Computed values

One impact of a neutral 5 eV Cl atom on rearranged form of bare β-Si3N4(0001) (incident along the normal, aimed at a point 0.1 Å from the highest Si atom, on a line that passes 0.10 Å from Si 0.6 Å below the top and 1.66 Å from N at the top, slab at 0 K, at the moment of the greatest force on the projectile) was studied in r2SCAN molecular dynamics (remark: one trajectory, not a mean), where its F_net on the projectile equals 21.4 eV/Å, its d(projectile–nearest Si) equals 1.66 angstrom, its projectile depth d below the host's uppermost atom (d < 0 above it) equals -1.14 angstrom and its E_kin of the projectile equals 1.08 eV.
Within r2SCAN molecular dynamics, one impact of a neutral 35 eV Ar atom on bare Mo(110) (incident along the normal, aimed at a point 0.1 Å from the middle of the widest gap between the top atoms, on a line that passes 1.56 Å from Mo at the top and 1.72 Å from Mo at the top, slab at 0 K, at the moment of the greatest force on the projectile) (remark: one trajectory, not a mean) is found to have a F_net on the projectile of 30.9 eV/Å, a d(projectile–nearest Mo) of 1.69 angstrom, a projectile depth d below the host's uppermost atom (d < 0 above it) of 0.62 angstrom and an E_kin of the projectile of 1.33 eV.
One impact of a neutral 25 eV Ar atom on freestanding graphene (incident along the normal, aimed at a point 0.1 Å from the highest C atom, on a line that passes 0.10 Å from C at the top and 1.36 Å from C at the top, slab at 0 K, at the moment of the greatest force on the projectile) was studied in r2SCAN molecular dynamics (remark: one trajectory, not a mean), where its F_net on the projectile equals 22.0 eV/Å, its d(projectile–nearest C) equals 1.54 angstrom, its projectile depth d below the host's uppermost atom (d < 0 above it) equals -1.24 angstrom and its E_kin of the projectile equals 8.95 eV.
One impact of a neutral 5 eV H atom on GaN(0001), with three Cl for every four top Ga atoms (incident along the normal, on a line that passes 1.42 Å from Cl 1.8 Å above the top and 0.16 Å from Ga 0.1 Å below the top, slab at 0 K, at the moment of the greatest force on the projectile) was studied in r2SCAN molecular dynamics (remark: one trajectory, not a mean), where its F_net on the projectile equals 19.3 eV/Å.
One impact of a neutral 25 eV H atom on (100)-oriented silicon with 13.5 × 10¹⁴ fluorine atoms/cm² added to its bare p(2×2) asymmetric-dimer surface (θi = 0°, b = 0.72 Å from F at +1.0 Å and 1.81 Å from Si at −0.2 Å relative to the top, T_slab = 0 K, at max force on the projectile) was studied in r2SCAN molecular dynamics (remark: one trajectory, not a mean), where its F_net on the projectile equals 69.4 eV/Å, its d(projectile–nearest Si) equals 0.78 angstrom and its E_kin of the projectile equals 9.77 eV.
One impact of a neutral 50 eV Ar atom on bare monoclinic HfO2(-111) (incident at 75° from the normal, on a line that passes 0.52 Å from O at the top and 1.84 Å from Hf 0.9 Å below the top, slab at 0 K, at the moment of the greatest force on the projectile) was studied in r2SCAN molecular dynamics (remark: one trajectory, not a mean), where its F_net on the projectile equals 31.4 eV/Å, its d(projectile–nearest O) equals 1.46 angstrom, its projectile depth d below the host's uppermost atom (d < 0 above it) equals -0.90 angstrom and its E_kin of the projectile equals 28.26 eV.
One impact of a neutral 25 eV Ar atom on reconstructed amorphous SiO₂ with OH (impacting along the normal, in-plane distances 1.06 Å from O (2.2 Å below the top) and 1.50 Å from Si (2.4 Å below the top), at 0 K, when the force on the projectile peaks) was studied in r2SCAN molecular dynamics (remark: one trajectory, not a mean; a learned potential made the glass), where its F_net on the projectile equals 18.9 eV/Å, its d(projectile–nearest O) equals 1.80 angstrom and its projectile depth d below the host's uppermost atom (d < 0 above it) equals 1.08 angstrom.
Within r2SCAN molecular dynamics, one impact of a neutral 25 eV H atom on monolayer of WS2 (incident along the normal, aimed at a point 0.1 Å from the highest W atom, on a line that passes 1.77 Å from S at the top and 1.80 Å from S at the top, slab at 0 K, at the moment of the greatest force on the projectile) (remark: one trajectory, not a mean) is found to have a F_net on the projectile of 114.4 eV/Å, a d(projectile–nearest W) of 0.83 angstrom, a projectile depth d below the host's uppermost atom (d < 0 above it) of 0.75 angstrom and an E_kin of the projectile of 0.72 eV.
One impact of a neutral 15 eV Ar atom on Cl-covered Si₀.₅Ge₀.₅(100)(2×1) (two Cl per dimer, one on each atom) (incident along the surface normal, aim point 0.1 Å from the topmost Si, trajectory 0.64 Å from Cl (1.9 Å above the top) and 0.10 Å from a top Si, T = 0 K, at peak force on the projectile) was studied in r2SCAN molecular dynamics (remark: one trajectory, not a mean), where its F_net on the projectile equals 20.0 eV/Å, its d(projectile–nearest Cl) equals 1.83 angstrom, its projectile depth d below the host's uppermost atom (d < 0 above it) equals -3.40 angstrom and its E_kin of the projectile equals 5.13 eV.